Computed values

Compound & Space group & System & Method & Work function φ [eV] \\
\hline
RhCo(001) surface & No. 12 & 7.9 Å film & DFT (r2SCAN) & 4.6 \\